## Al7La6 in #166
r²SCAN results
net magnetization: 0.0 μB per atom

## Cr3Mn3Ni16Si7 in R3m
r²SCAN results
net magnetization: 0.3 μB per atom